Compound & Symmetry & System & observed & Functional & Remark & Result \\
\hline
Sc2GaAl3N6 & Cm & +0.5% uniaxial strain along [100] & - & MACE-MPA-0 (machine-learned potential) & - & E(ε) − E(0) 0.149 meV atom⁻¹; σ (uniaxial, tension positive) 0.974 GPa \\
barium calcium tungstate & I4/m & (110)-plane biaxial strain: +1.2% & - & GGA-PBEsol & - & E(ε) − E(0) 3.024 meV atom⁻¹; mean in-plane normal stress in the tension-positive convention 2.959 GPa \\
BaMn2SnO6 & P4/mmm & - & - & GGA-PBEsol & - & total magnetic moment per atom 0.6 μB/atom \\
tetragonal Be12Ti & - & - & - & MS2 & - & DOS near E_F (about ±0.4 eV) 0.211 states/eV per atom \\
indium(III) telluride & - & 2D form, under an in-plane biaxial strain of +0.75% & - & GGA-PBE & - & DOS near E_F (about ±0.2 eV) 0.394 states/eV per atom; E(ε) − E(0) 0.748 meV atom⁻¹; average in-plane stress σ_2D (+ tensile, − compressive) 0.572 N/m \\
GeSiO4 & Cmmm & under uniaxial strain of +1% in the [010] direction & - & GGA-PBEsol & - & maximum first-shell Si–neighbour separation r_max 1.804 Å; mean lateral strain ε_lat -0.083 % \\
Ge2ZrSnO6 & R3m & +1% biaxial strain in the (10-10) plane & - & GGA-PBEsol & - & E(ε) − E(0) 1.293 meV atom⁻¹; mean in-plane normal stress in the tension-positive convention 1.656 GPa \\
alpha-quartz silica & P3221 & (0001)-plane biaxial strain: -3% & - & non-SCC DFTB (tight binding) & - & E(ε) − E(0) 5.683 meV atom⁻¹; mean in-plane normal stress in the tension-positive convention -2.629 GPa \\
SnSi3C2Ge2 & Cm & - & - & MACE-MPA-0 (machine-learned potential) & without LO-TO splitting & highest-frequency Γ mode without LO–TO splitting 626 cm-1 \\
PbBiGaTe4 & I-4m2 & - & - & AM05 & doubtful & DOS near E_F (about ±0.2 eV) 0.361 states/eV per atom \\
SiGe & Pmm2 & - & Si0.5Ge0.5 (alloy, amorphous): optical gap = 1.43 eV (film, hydrogenated a-Si,Ge:H, about 50 at.% Ge, magnetron sputtered, Tauc plot) & HSE & - & theoretical bandgap energy 1.2 eV \\
TiTa5Ru6 & P2/m & (010)-plane biaxial strain: -2% & - & AM05 & - & theoretical bandgap energy 0.0 eV \\